First-principles data

According to HSE06+D3(BJ), a neutral Se vacancy (site 3 of 5) in ordered Zr0.2Ti0.8Se2 (P-3m1) (simulation box of 45 atoms) has a DOS within ~0.4 eV of EF of 0.276 states/eV per atom. According to HSE06, the (10-10) Fr3OI surface (P6_3/mmc) (7.0 Å thick film) has a calculated VBM–CBM gap of 2.40 eV. At the r²SCAN level, Sn3WS5Se3 (Cm) shows a DOS within ~0.4 eV of EF of 0.387 states/eV per atom. According to r²SCAN+SOC, a substitutional Sn impurity at the Al site in Al2CuRh (Fm-3m) (1 out of 16) has a DOS within ~0.4 eV of EF of 0.353 states/eV per atom. At the GW (G₀W₀@HSE06) level, Ir substituting for Ca in CaV2O5 (P21/m) (1 in 4) shows a calculated max. energy gap near EF of 1.602 eV and a calculated highest occupied to lowest unoccupied eigenvalue gap of 1.602 eV. According to HISS, a (110) surface slab of PdCoLaP2 (approximately 8 Å in thickness, {100}-oriented with respect to the parent tetragonal axes) has an E_vac − EF of 4.16 eV. At the PBEsol level, a neutral Ga-on-Ge antisite in Pt6GaGe (I-42m) (32-atom cell, from the pure elements) shows an energy of formation of -0.48 eV. At the r²SCAN level, AuSnBi2 (Pmmn) shows a DOS within ~0.2 eV of EF of 0.438 states/eV per atom. According to HSEsol, a 2D sheet of Hf3S3Se2Te (remark: doubtful) has an ionization potential of 6.03 eV. According to r²SCAN, ordered AlP0.6As0.4 (C2) has a closest atom–atom distance of 2.375 Å. According to HSE06, Li substituting for Ag (next to 2 Ag and 10 Au) in Au13Ag3 (Amm2) (1 in 6) (remark: doubtful: it includes the strain energy of another functional's geometry) has a substitution energy E_sub of -1.06 eV. At the LDA+U level, the (010) VTiO4 surface (Imm2) (5.6 Å thick film) shows a total magnetic moment per atom of 0.17 μB per atom.